compound	space group	method	remark	highest-frequency Γ mode without LO–TO splitting [cm⁻¹]
Ta2W2CN3	Imm2	PET-OMat-S (machine-learned potential)	without LO-TO splitting	680